First-principles data

[ωB97X-D3(BJ)] the reactant complex of the gas-phase abstraction Al(CH3CH(CH3)O)(CH3)2 + Cl → Al(CH3C(CH3)O)(CH3)2 + HCl, doublet: C-H distance (bond that the reaction breaks) = 1.11 Å, C-H Mayer bond order (bond that the reaction breaks) = 0.92, Cl-H distance (bond that the reaction forms) = 3.19 Å, Cl-H Mayer bond order (bond that the reaction forms) = 0.00
[HSE06 on r²SCAN+rVV10 geometries] polar o-HfO2 co-doped on the cation sublattice with Sr (6.25%) and W (6.25%), zero stress, single Hf28Sr2W2O64 SQS, lowest-energy unconstrained switching path found, 32 f.u. reversed (remark: not checked against measurements; the saddle is unconfirmed): switching barrier = 13.1 meV per formula unit
[HSE06 ΔSCF on r²SCAN geometries] a-In–Ga–Zn–O with cation ratio In:Ga:Zn = 4:1:1, Zn atom (neighbours O at 1.91, 1.91 and 2.06 Å; H at 1.64 Å; nearest metal Ga at 3.01 Å; 1.64 Å from the defect) at an O vacancy with one H 2.6 Å away (charge -1; as H on metal; the missing O was bonded to 3 In and 1 Zn; the metals nearest to the vacant site are Ga at 1.7 Å, In at 1.7 Å, In at 2.5 Å, In at 2.9 Å and Zn at 3.2 Å) (remark: not checked against measurements; a learned potential made the glass; metals trap two of the electrons, and in HSE06 such forms are almost never as stable as charge +1; without the cell's charged background, about 0.2 eV higher per unit of positive charge): core-level Zn 2p binding-energy shift (relative to its element's mean in the defect-free film) = -0.37 eV
[HSE06 ΔSCF on r²SCAN geometries] amorphous Ga2O3, Ga atom (neighbours O at 1.81, 1.85, 1.91 and 1.92 Å; nearest metal Ga at 2.91 Å; 3.85 Å from the defect) at an O vacancy (charge +2; the missing O was bonded to 3 Ga; nearest metals Ga at 1.9 Å, Ga at 2.4 Å, Ga at 2.7 Å, Ga at 3.0 Å and Ga at 3.2 Å) (remark: not checked against measurements; a learned potential made the glass; without the cell's charged background, about 0.2 eV higher per unit of positive charge): core-level Ga 2p binding-energy shift (relative to its element's mean in the defect-free film) = 0.17 eV
[ωB97X-D3(BJ)] pre-reaction adduct of VOCl3 and (CH3)3CNH2 on the gas-phase protolysis path yielding VO((CH3)3CNH)Cl2 + HCl, singlet state: V-Cl distance (bond that the reaction breaks) = 2.23 Å, V-Cl Mayer bond order (bond that the reaction breaks) = 0.98, H-N distance (bond that the reaction breaks) = 1.02 Å, H-N Mayer bond order (bond that the reaction breaks) = 0.94, V-N distance (bond that the reaction forms) = 2.19 Å, V-N Mayer bond order (bond that the reaction forms) = 0.52
[ωB97M-V//r²SCAN+rVV10] amorphous SiO2 surface with an OH density of 4.1 nm⁻², etch step (*O)2Si(OH)2 + HF(g) + NH3(g) → (*O)2SiF(OH) + H2O(g) + NH3(g) (HF replacing OH, with NH3 as the proton's relay), Si site with initial Si–O bond lengths of 1.60, 1.63, 1.64 and 1.64 Å, cell area 1.45 nm² (remark: not checked against measurements; one patch of a glass that a learned potential made; one site of one small amorphous model; the surface is metastable, as it has a lower form): reaction energy (from the separated reactants to the separated products) = -0.23 eV, reaction energy (from the separated reactants to the separated products, at the best site found) = -0.29 eV, reaction energy (from the separated reactants to the adsorbed products, before desorption) = -1.12 eV, desorption energy of both gaseous products = 0.88 eV
[r²SCAN ΔSCF on r²SCAN+rVV10 geometries] OH-terminated amorphous HfO2 (6.7 OH nm⁻²), Cl atom (in Cl4Ta; bonded to Ta; accepting an H bond from O) of the adsorbed product of the step O-H* + TaCl5 → O-TaCl4* + HCl, 0.84 nm⁻² coverage (remark: not checked against measurements; one small patch, and a learned potential made the glass; the product may have lower forms): core-level Cl 2p3/2 binding-energy shift (relative to Cl bonded to Ta in gaseous TaCl5, a mean over 5 such atoms) = -3.25 eV, initial-state part of the Cl 2p3/2 shift (relative to Cl bonded to Ta in gaseous TaCl5, a mean over 5 such atoms) = -2.44 eV, final-state (screening) part of the Cl 2p3/2 shift (relative to Cl bonded to Ta in gaseous TaCl5, a mean over 5 such atoms) = -0.81 eV
[RPBE//rev-vdW-DF2] the reaction Mo((CH3)3CN)2Cl2* → Mo((CH3)3CN)2Cl* + Cl* on Mo(110) precovered with 11.4 O per nm², 1.75 nm² cell (remark: the layer has a lower arrangement that the search missed; the barrier may be too high, as the path starts above the reactants' lowest state; the layer rearranges into a higher form than its reference, and a lower one may exist): energy of the transition state relative to the gas-phase reactant = 2.58 eV
[r²SCAN ΔSCF on r²SCAN+rVV10 geometries] clean (101) face of TiO2 in the anatase structure, surface O atom (bonded to 2 Ti, and to Al of the adsorbate; level with the adsorbate-free surface's top heavy atom) beside intact adsorbed AlCl3, 0.86 nm⁻² coverage (remark: its lab check passed, but had no case like this): core-level O 1s binding energy (from the vacuum level of the adsorbate-free surface, calibrated to one measured line) = 536.26 eV, core-level O 1s binding-energy shift (relative to the substrate's own line) = 0.68 eV, initial-state part of the O 1s shift (relative to the substrate's own line) = 0.09 eV, final-state (screening) part of the O 1s shift (relative to the substrate's own line) = 0.59 eV
[harmonic transition-state theory on RPBE//rev-vdW-DF2] reaction Rh(C2H4)2(Cp)* → Rh(cyclo[CCHCHCHCH])(C2H4)2* + H* on Al/Rh-terminated RhAl(110) (remark: an adsorbate's ring lies on the surface, and has nearly left its metal): log10 of the backward rate constant in s⁻¹ (300 °C, per site at unit coverages) = 6.1
[r²SCAN molecular dynamics] bromine-terminated silicon (100) in the 2×1 reconstruction (one Br at each end of every dimer), one impact of a neutral 50 eV Ar atom, incident at 55° from the normal, on a line that passes 1.80 Å from Br 2.1 Å above the top and 1.84 Å from Br 2.1 Å above the top, slab at 0 K (remark: one trajectory, not a mean): greatest depth of the Ar (below the host's highest atom, negative above it) = 1.29 Å, closest approach of the projectile to any Br atom = 1.94 Å, closest approach of the projectile to any Si atom = 1.52 Å, greatest recoil energy of any of the slab's Si atoms = 12.08 eV, greatest recoil energy of any of the slab's Br atoms = 2.68 eV
[PBEsol on r²SCAN geometries] Ru2Al3 in No. 139, Mn at the Al position, energetically preferred site among the inequivalent ones (remark: not checked against measurements): solution energy (against bulk Mn and bulk Al) = 1.30 eV
[HSE06] YAG (YAG), Br at the O position (remark: a further charge may be stable; a lower state may be missing; the carriers may be the host's own; a charge may not be stable; this method missed its lab check): highest stable charge = 5 e, lowest stable charge = -1 e
[TASK] H interstitial near where pseudomorphic Al0.5Ga0.5N meets the (0001) face of GaN, site in GaN, distance to interface 1 = 2.7 Å, GaN(0001) of Ga polarity next to Al0.5Ga0.5N, q = +1: bound to 1 N, q = -1: bound to 3 Ga (remark: one site in one model; one charge is only metastable; its depth differs with its charge; the same calculation in HSE06 missed its lab check): transition level above valence band of GaN (+1/0) = 3.45 eV
[PBE0-D3(BJ)//ωB97X-D3(BJ)] protonolysis reaction WCl2F3(g) + HF(g) → WClF4(g) + HCl(g) (remark: the same calculation in ωB97M-V missed its lab check on activation energies; the saddle lies below the separated products; strong spin-orbit coupling is left out): activation enthalpy at 298 K (from separated reactants, doublet path) = -20.2 kJ/mol
[LAK on r²SCAN geometries] a-In–Ga–Zn–O with cation ratio In:Ga:Zn = 5:1:3, O atom (bonded to 1 Ga and 3 Zn; 3.11 Å from the defect) at interstitial H (charge -1; as a hydroxyl; nearest metals Zn at 2.4 Å, Zn at 2.5 Å, In at 2.7 Å, In at 3.0 Å and Zn at 3.1 Å) (remark: such values missed their lab check; a learned potential made the glass; it may ionize in a larger cell; metals trap two of the electrons, and in HSE06 such forms are almost never as stable as charge +1): quadrupole coupling C_Q of ¹⁷O = -1.91 MHz
[harmonic transition-state theory on optB88-vdW//rev-vdW-DF2] reaction ScI3* + SiCl3* → ScI2* + SiCl3I* on Sc/Si-terminated ScSi(010) (axes c < a < b) (remark: the same calculation in rev-vdW-DF2 missed its lab check on barriers; close to its periodic image, so may depend on the cell's size; only an estimate, as no saddle converged; a reactant or product has no intact minimum; further bonds break past the saddle): log10 of the forward rate constant in s⁻¹ (200 °C, per site at unit coverages) = 5.9, log10 of the forward rate constant in s⁻¹ (300 °C, per site at unit coverages) = 7.1, log10 of the forward rate constant in s⁻¹ (400 °C, per site at unit coverages) = 7.9
[HSE06] α-alumina, Ge at the Al position, N↑ − N↓ equivalent to 0 μB at q = +1 and 1 μB at q = 0 (remark: one charge is never the lowest (negative U); from an extrapolated curve; such barriers missed their lab check, and real ones can be far lower): classical capture barrier from the configuration-coordinate curves (electron capture at charge +1) = 0.01 eV
[ωB97X-D3(BJ)] gas-phase reaction between RuCl4 and SiCl2 yielding the insertion product Ru(SiCl3)Cl3 (remark: a ground state's spin is unsure): reaction entropy at 298 K and 1 bar = -178.7 J/(mol K), zero-point contribution to the reaction enthalpy = 7.7 kJ/mol
[r²SCAN] In-Zn-O in the amorphous phase (In:Zn at. ratio 2:1), O atom (bonded to 2 In and 2 Zn; 3.57 Å from the defect) at interstitial H (charge -1; as a hydroxyl; nearest metals In at 2.6 Å, In at 2.8 Å, In at 2.8 Å, In at 2.8 Å and In at 3.2 Å) (remark: such values missed their lab check; a learned potential made the glass; it may ionize in a larger cell; metals trap two of the electrons, and in HSE06 such forms are almost never as stable as charge +1; includes a lasting rearrangement of the glass): quadrupole coupling C_Q of ¹⁷O = -2.65 MHz, field-gradient asymmetry η = 0.70
[G0W0@ωB97X-D3(BJ)//ωB97X-D3(BJ)] gaseous Sn(OH)(dmamp), name: (1-dimethylamino-2-methyl-2-propoxo)(hydroxo)tin (remark: not checked against measurements): binding energy of occupied level 20 (counted from the highest, with levels of like energy grouped) = 20.3 eV, binding energy of occupied level 21 (counted from the highest, with levels of like energy grouped) = 22.0 eV, binding energy of occupied level 22 (counted from the highest, with levels of like energy grouped) = 22.8 eV, binding energy of occupied level 23 (counted from the highest, with levels of like energy grouped) = 23.6 eV, binding energy of occupied level 24 (counted from the highest, with levels of like energy grouped) = 24.3 eV, binding energy of occupied level 25 (counted from the highest, with levels of like energy grouped) = 28.8 eV
[r²SCAN] a-In–Ga–Zn–O with cation ratio In:Ga:Zn = 3:1:1, O atom (bonded to 4 In; 2.86 Å from the defect) at an O vacancy holding one H (charge -1; as H on metal; the missing O was bonded to 2 In, 1 Ga and 1 Zn; nearest metals Zn at 2.0 Å, Ga at 2.1 Å, In at 2.3 Å, In at 2.5 Å and In at 3.2 Å) (remark: not checked against measurements; a learned potential made the glass; it may ionize in a larger cell; metals trap two of the electrons, and in HSE06 such forms are almost never as stable as charge +1; without the cell's charged background, about 0.2 eV higher per unit of positive charge; with the core hole its sign may differ): initial-state O 1s binding-energy shift (relative to its element's mean in the defect-free film) = 0.43 eV, initial-state O 1s binding-energy shift (relative to the same atom without the defect) = -0.08 eV
[PBEsol] tetragonal (P42/nmc) Hf0.5Zr0.5O2 with La on 12.5% of the cation sites and compensating vacancies on 3.12% of the O sites, clamped to the polar phase's (001) plane at +2% biaxial strain, in its own lowest orientation, one quasi-random Hf14Zr14La4O62 cell (remark: the same calculation in r2SCAN+rVV10 missed its lab check; the polar phase is strongly distorted; the tetragonal cell is distorted, and is tetragonal only on average): energy relative to the polar Pca21 film = -0.2 meV per formula unit
[RPBE on rescaled r²SCAN geometries] titanium carbide in No. 225, interstitial I atom, I on the C site with the host atom pushed off it, p(I2) = 1 bar, assuming no compound formation (remark: not checked against measurements; the small cell strains the interstitial, raising its energy): log10 of the solubility in I atoms per host atom (100 °C) = -132.0, log10 of the solubility in I atoms per host atom (400 °C) = -75.2, log10 of the solubility in I atoms per host atom (800 °C) = -48.7
[r²SCAN] a-In–Ga–Zn–O with cation ratio In:Ga:Zn = 1:3:6, Ga atom (bonded to 4 O; 3.78 Å from the defect) at an O vacancy with one H 2.9 Å away (charge -1; as H on metal; the missing O was bonded to 1 Ga and 2 Zn; the metals nearest to the vacant site are Ga at 1.5 Å, Zn at 1.7 Å, Zn at 1.8 Å, Zn at 2.7 Å and Ga at 3.3 Å) (remark: not checked against measurements; a learned potential made the glass; metals trap two of the electrons, and in HSE06 such forms are almost never as stable as charge +1; without the cell's charged background, about 0.2 eV higher per unit of positive charge; with the core hole its sign may differ): initial-state Ga 1s binding-energy shift (relative to its element's mean in the defect-free film) = -0.46 eV, initial-state Ga 1s binding-energy shift (relative to the same atom without the defect) = 0.00 eV
[r²SCAN+rVV10] slab model of the monoclinic ZrO2 (-101) surface (P21/c, free-standing, 8 cation layers), adsorbate density 5 H2O/35 Å² on each face (remark: not checked against measurements; some molecules are loosely bound and turn easily; sensitive to the arrangement of H): change in ionisation energy from the bare film (from the bulk band edge, mean of both faces) = -0.58 eV
[r²SCAN] a-InGaZnO4 (cooling rate 3 K/ps), Ga atom (bonded to 4 O; 3.18 Å from the defect) at an O vacancy with one H 3.4 Å away (charge -1; as H on metal; the missing O was bonded to 2 Ga and 2 Zn; the metals nearest to the vacant site are Zn at 1.3 Å, Zn at 1.6 Å, Ga at 2.3 Å, In at 2.8 Å and Ga at 3.2 Å) (remark: not checked against measurements; a learned potential made the glass; it may ionize in a larger cell; metals trap two of the electrons, and in HSE06 such forms are almost never as stable as charge +1; without the cell's charged background, about 0.2 eV higher per unit of positive charge; with the core hole its sign may differ): initial-state Ga 1s binding-energy shift (relative to its element's mean in the defect-free film) = -0.23 eV, initial-state Ga 1s binding-energy shift (relative to the same atom without the defect) = -0.27 eV
[PBEsol] bare Ge(100), with buckled dimers (p(2×2)), band of the Hf-N stretch of N bonded to two C, Ge and Hf (mixed with the skeletal bend at N bonded to two C, Ge and Hf; skeletal bend at Ge bonded to three Ge and N; one mode per cell) at the reacting site after the step Hf(NMe2)4 → Hf(NMe2)3* + NMe2*, 1.3 nm² cell (remark: not checked against measurements; another conformer than in r2SCAN+rVV10; the product may have lower forms; rough, from few k-points): infrared intensity (per cell, summed over both in-plane directions) = 370 km/mol
[harmonic transition-state theory on optB88-vdW//rev-vdW-DF2] SiH3Cl(ads) → SiH2Cl(ads) + H(ads) on Si-terminated tetragonal MoSi2(112), CO-precovered at 9.7 nm⁻², A = 1.24 nm² (remark: the same calculation in rev-vdW-DF2 missed its lab check on clean surfaces' barriers; the surface itself rearranges; the layer rearranges into a lower form than its reference; an adsorbed state may be short-lived; the layer has a lower arrangement that the search missed; counts from the reactant's rearranged layer; the top may be too high, as its layer is in a higher form than the reactant's; may include a further rebuilding of the surface): log10 of the forward rate constant in s⁻¹ (200 °C) = -11.1, log10 of the forward rate constant in s⁻¹ (300 °C) = -7.1, log10 of the forward rate constant in s⁻¹ (400 °C) = -4.3
[harmonic transition-state theory on r²SCAN+rVV10//rev-vdW-DF2] Mo(NH2)(PF3)4_ads → Mo(PF3)4_ads + NH2_ads on Mo2N(001) (β phase, Mo/N surface termination) (remark: the same calculation in rev-vdW-DF2 missed its lab check on barriers; only an estimate, as no saddle converged): log10 of the forward rate constant in s⁻¹ (200 °C) = 3.6, log10 of the forward rate constant in s⁻¹ (300 °C) = 5.4, log10 of the forward rate constant in s⁻¹ (400 °C) = 6.6, log10 of the backward rate constant in s⁻¹ (300 °C, per site at unit coverages) = 4.1
[HSE06] zincblende gallium arsenide in No. 216, antisite As on the Ga sublattice adjacent to Mg at the Ga position, energetically preferred configuration in each charge state: transition level above valence band (+1/0) = 0.71 eV, pressure coefficient of the transition level's height above the valence band (+1/0) = 16 meV/GPa, pressure coefficient of the transition level's depth below the conduction band (+1/0) = 101 meV/GPa
[HSE06] magnesium oxide in No. 225, Li at the Mg position adjacent to N at the O position, charge +1, spin 1/2, about C1 symmetry, nucleus: O with 5 Mg at 2.02 to 2.07 Å and 1 Li at 2.22 Å, 2.74 Å from the atom with the most spin (remark: this charge is never the stable one): principal ¹⁷O hyperfine value (smallest in size) = 0.82 MHz, principal ¹⁷O hyperfine value (middle in size) = 0.92 MHz, principal ¹⁷O hyperfine value (largest in size) = -8.90 MHz, core-polarization part of the isotropic ¹⁷O hyperfine coupling = 2.44 MHz